α-aluminum(III) oxide, ruthenium incorporated on the aluminum sublattice, in the q = -1 charge state; HSE06; distance from Ru to O (the 6 nearest O) 2.06 Å; stretching force constant between Ru and O (the 6 nearest O) 12.1 eV/Å²